potassium cyanamide in C2/m, #12, face: (0 0 1) by r2SCAN → relative area of the {001} form in the equilibrium morphology 34 %
sodium barium tin telluride (Na2BaSnTe4) in I-42m, #121, face: (0 0 1) by r2SCAN+rVV10 → relative area of the {001} form in the equilibrium morphology 15 %